Calculated properties

Formula	Space group	Theory	Average Bader charge of La [e]	Average Bader charge of Ir [e]	Average Bader charge of Ag [e]	Average Bader charge of In [e]
La5Ir2AgIn2	P4/mbm	r2SCAN	1.30	-1.79	-1.29	-0.81